Calculations on Br_Se (site 3 of 3) in Sc5TeSe5 (P-1, #2) (sublattice concentration 1/15) with HSE yield a mean density of states in a window of roughly ±0.4 eV centred on E_F of 0.370 states/eV per atom.
With r2SCAN+SOC, we obtain for BaPt4In6 (I-42m, #121) a mean density of states in a window of roughly ±0.4 eV centred on E_F of 0.337 states/eV per atom.
Calculations on RuCo (P3m1) with MN15-L (remark: doubtful) yield a mean density of states in a window of roughly ±0.4 eV centred on E_F of 0.939 states/eV per atom, a DOS spin polarization near E_F of -4.57 % and a maximum atom-resolved spin moment of 2.090 μ_B.
Calculations on Sb_Cr (site 1 of 2) in chrome carbide (Cmcm, #63) (sublattice concentration 1/18) with AM05 yield a mean density of states in a window of roughly ±0.4 eV centred on E_F of 0.800 states/eV per atom.
With MS-B86bl, we obtain for Se_Sb (next to 1 Al and 3 In) in InAl5P4Sb2 (P3m1, #156) (sublattice concentration 1/6) a mean density of states in a window of roughly ±0.4 eV centred on E_F of 0.171 states/eV per atom.
With r²SCAN, we obtain for neutral V_Ti (8-fold site) in Ti5Rh3 (P6_3/mcm, #193) (32-atom supercell) a mean density of states in a window of roughly ±0.4 eV centred on E_F of 1.058 states/eV per atom.
With rev-vdW-DF2, we obtain for a neutral Zr-on-Mg antisite (14-fold site) in Mg3ZrCu4 (R-3m) (32-atom cell) a mean density of states in a window of roughly ±0.4 eV centred on E_F of 0.477 states/eV per atom.
Calculations on luzonite Cu3AsS4 with r²SCAN yield a mean density of states in a window of roughly ±0.4 eV centred on E_F of 0.169 states/eV per atom.
With mBEEF, we obtain for Sn_Si (next to 6 Ni and 2 Si) in PtNi3Si4 (P2_1/m, #11) (sublattice concentration 1/16) a mean density of states in a window of roughly ±0.4 eV centred on E_F of 0.282 states/eV per atom.
Calculations on Co_Ni in PtNiCu2 (I4/mmm, #139) (sublattice concentration 1/8) with r2SCAN+rVV10 yield a mean density of states in a window of roughly ±0.4 eV centred on E_F of 1.002 states/eV per atom and a maximum atom-resolved spin moment of 2.266 μ_B.
With GGA-PBEsol, we obtain for Sr4Ir2CoPt (Pm, #6) a mean density of states in a window of roughly ±0.4 eV centred on E_F of 0.872 states/eV per atom, a DOS spin polarization near E_F of -23.79 %, a maximum atom-resolved spin moment of 1.195 μ_B and a mixing enthalpy with respect to R3m Sr2IrPt and R3m Sr2IrCo of 1.567 meV atom⁻¹.
With GGA-PBEsol, we obtain for neutral O_i in Ba2CuN2 (I4/mmm, #139) (25-atom supercell) a mean density of states in a window of roughly ±0.4 eV centred on E_F of 0.562 states/eV per atom.
With HSE, we obtain for Ag_Pd (8-fold site) in YPd3Ga4 (P4/mmm, #123) (8.33% Ag-doped) a mean density of states in a window of roughly ±0.4 eV centred on E_F of 0.392 states/eV per atom.
Calculations on neutral v_Al (13-fold site) in VNi2Al3 (P4/mmm, #123) (24-atom supercell) with DFT-LDA yield a mean density of states in a window of roughly ±0.4 eV centred on E_F of 0.624 states/eV per atom.
Calculations on A15 Ta3Au with SCAN+rVV10 (remark: doubtful: the average over energy may be far from the value at the Fermi level itself, and can even change the other way) yield a mean density of states in a window of roughly ±0.4 eV centred on E_F of 1.067 states/eV per atom.
Calculations on Ni13Au3 (Amm2, #38) with TM yield a mean density of states in a window of roughly ±0.4 eV centred on E_F of 1.299 states/eV per atom and a maximum atom-resolved spin moment of 0.702 μ_B.
With r²SCAN, we obtain for Cd_Nb in NbPt2 (Immm, #71) (sublattice concentration 1/9) a mean density of states in a window of roughly ±0.4 eV centred on E_F of 0.580 states/eV per atom.
With r²SCAN, we obtain for neutral V_Al in AgAl (P-3, #147) (36-atom supercell) a mean density of states in a window of roughly ±0.4 eV centred on E_F of 0.249 states/eV per atom.
With vdW-DF2, we obtain for Cu_Au in Fe2RhAu (P4/mmm, #123) (sublattice concentration 1/8) a mean density of states in a window of roughly ±0.4 eV centred on E_F of 0.922 states/eV per atom, a DOS spin polarization near E_F of -32.52 %, a total spin moment m_s of the cell of 50.97 μ_B and a maximum atom-resolved spin moment of 2.775 μ_B.
With HSE, we obtain for neutral V_Cu in Ba2Au3Cu (Fmmm, #69) (36-atom supercell) a mean density of states in a window of roughly ±0.4 eV centred on E_F of 0.319 states/eV per atom.
With HISS, we obtain for A15 Nb3Pt a mean density of states in a window of roughly ±0.4 eV centred on E_F of 0.823 states/eV per atom.
Calculations on Pd7Au5 (C2/m, #12) with GAM yield a mean density of states in a window of roughly ±0.4 eV centred on E_F of 1.199 states/eV per atom.
Calculations on Al2Rh2Ni3Ag (P-4m2, #115) with GGA-PBEsol yield a mean density of states in a window of roughly ±0.4 eV centred on E_F of 1.049 states/eV per atom, a DOS spin polarization near E_F of -23.39 % and a maximum atom-resolved spin moment of 0.436 μ_B.
Calculations on AgIn3 (Pm-3m, #221) with r²SCAN (remark: doubtful) yield a mean density of states in a window of roughly ±0.4 eV centred on E_F of 0.395 states/eV per atom.